Computed values

- CsErCdTe3 (No. 63), F on the Te site, crystallographic site 8f, atomic coordinates (0, 0.38, 0.54): HSE06 hybrid DFT (remark: further charges may be stable; 4f levels left out) charge-state transition level (1+/1-) referenced to the VBM 1.41 eV, charge-state transition level (1+/1-) under the CBM 0.79 eV
- Ba4Nb3O12 (10-10) (No. 186), terminated by a half-occupied layer of O over Ba3Nb2O3, 4 O, Ba3Nb2O3, 6 O and Ba2Nb2O2 and, on the other side, terminated by a half-occupied layer of O over Ba2Nb2O2, 6 O and Ba3Nb2O3: r2SCAN meta-GGA average surface formation energy 0.79 J/m^2, tensile surface stress averaged over both faces and all in-plane directions 0.0 N/m
- AgGaSiS4 (No. 82), Sr on the Ag site: HSE06 hybrid DFT (remark: further charges may be stable) charge-state transition level (1+/1-) referenced to the VBM 2.98 eV, charge-state transition level (1+/1-) under the CBM 0.58 eV, charge-state transition level (1-/3-) referenced to the VBM 3.28 eV, charge-state transition level (1-/3-) under the CBM 0.28 eV
- BaIrF6 (No. 148), neutral F-site vacancy, F-rich conditions: r2SCAN meta-GGA energy of formation 4.12 eV
- RbTmO2 (No. 166), O-site vacancy: r2SCAN with HSE06 band edges (remark: further charges may be stable; 4f levels left out) charge-state transition level (2+/1+) referenced to the VBM 2.65 eV, charge-state transition level (2+/1+) under the CBM 2.51 eV, charge-state transition level (1+/0) referenced to the VBM 4.21 eV, charge-state transition level (1+/0) under the CBM 0.94 eV
- ordered CuBSe0.5S1.5 (No. 5), small electron polaron: r2SCAN meta-GGA (remark: no self-trapped carrier was found) self-trapping energy 0.00 eV
- Y8SiAs4S3 (10-11) (No. 166), terminated by a half-occupied layer of As2S2 over 4 Y: r2SCAN meta-GGA work function 4.66 eV
- Zr3C2S (0001) (No. 194), terminated by a half-occupied layer of S over Zr: r2SCAN meta-GGA direction-averaged surface stress (tensile positive) 1.8 N/m